Simulation summary

silicon, (Zn_Si–Ge_Si) defect complex, charge -1, spin 1/2, about Cs symmetry, nucleus: Si with 4 Si at 2.35 to 2.36 Å, 5.95 Å from the atom with the most spin, mean of 2 alike
functional: PBEsol on HSE06 geometries
remark: sensitive to the k-mesh; the isotropic part lacks core polarization
A_iso(²⁹Si): -10.4 MHz
²⁹Si anisotropic hyperfine parameter b (with A∥ = a + 2b): -3.82 MHz